DFT results

Calculations on V₅Te₄ (space group I4/m, no. 87) ([001]–[110] shear strain: +1.5%) with PBEsol+DMFT yield a max. long-lived d moment (PM state) of 0.518 Bohr magnetons, a maximum short-time (τ = 0) d-shell moment of 1.942 Bohr magnetons and a quasiparticle mass enhancement of 1.715.